V$_{7}$Te (Pm$\bar{3}$, no. 200) by r2SCAN → volume 14.1 Å³/atom
TaAl$_{6}$CuBa$_{16}$Sb$_{8}$S$_{40}$ (Cm, no. 8) by HSEsol → computed band gap 1.73 eV
Ac$_{2}$Se$_{3}$ (Pnma, no. 62) by r2SCAN → computed band gap 1.39 eV
BiY$_{7}$N$_{7}$ (P4/mmm, no. 123) by r2SCAN → density 6.53 g/cm³, cohesive energy 6.06 eV/atom, states at Fermi level 0.108 per eV per atom
trinickel boride (111) (Pnma, no. 62), nonmagnetic calculation by r2SCAN+rVV10 → work function 4.81 eV
InAlN2 (Pmc21) by a fit to the RPA's screening (on r2SCAN's bands) → inverse range of the screening 1.37 Å⁻¹
Hg$_{3}$Re$_{4}$Nb$_{4}$Ti$_{4}$ (I4/mmm, no. 139) by r2SCAN → volume 17.2 Å³/atom
Mn$_{3}$Li$_{2}$RbSbAs$_{2}$ (P4/nmm, no. 129) by r2SCAN → net magnetic moment 0.00 μB/atom
ZrRhIr2PdAu (C2/m), (001) surface by r2SCAN (remark: on (001), O next to Pd, H to Au and Pd) → barrier to splitting gaseous H2O in r2SCAN 1.27 eV, barrier to splitting adsorbed H2O in r2SCAN 1.62 eV, transition-state energy for splitting H2O in r2SCAN 1.27 eV
Hf$_{7}$Sc$_{2}$N$_{10}$ (C2/m, no. 12) by r2SCAN → density 10.74 g/cm³, energy above competing phases 28 meV/atom, cohesive energy 7.25 eV/atom, states at Fermi level 0.21 per eV per atom
CdBeCa$_{3}$As$_{2}$S$_{2}$ (R$\bar{3}$m, no. 166) by r2SCAN+rVV10 → net magnetic moment 0.00 μB/atom
Cr3Si-type PtV$_{3}$ by r2SCAN → bulk modulus 212 GPa
CaVO$_{5}$P (C2/c, no. 15) by r2SCAN+U → shear modulus 55 GPa, Young's modulus 144 GPa
Ga$_{27}$AsN$_{26}$ (F$\bar{4}$3m, no. 216), hydrogen in an interstitial position by the study of a defect (r2SCAN, against HSE06's band edges) → defect's formation energy in mid-gap, under the growth that favours it 1.70 eV
lanthanum tantalate (I4$_{1}$/a, no. 88) by r2SCAN → density 7.51 g/cm³, energy above competing phases 13 meV/atom, cohesive energy 7.38 eV/atom
CdCu$_{2}$Ge$_{3}$S$_{8}$ (101) (P$\bar{4}$, no. 81) by r2SCAN → surface energy 0.47 J/m2